Simulation summary

We ran DFT (r2SCAN) on W2NiPt in Pmmm (at the lattice parameters of W2RuPt) and found that its average nearest-neighbor distance is 2.659 Å and its average nearest-neighbor distance at the 12-coordinate Ni site is 2.737 Å.
When CaZrBi2 in R-3m (uniaxial [1-100] strain of +1.2%) is calculated with DFT-PBEsol, the computed band gap E_g is 0.0 eV.
We ran vdW-DF on fluorite calcium fluoride (under +3.38% shear between [001] and [110]) and found that its energy difference ΔE with respect to the unstrained lattice is 1.507 meV per atom and its τ_shear is 0.988 GPa.
When TaMo2AlB8 in P6/mmm is calculated with hybrid DFT (HSE06), the mean density of states in a window of roughly ±0.4 eV centred on E_F is 0.251 states/eV per atom.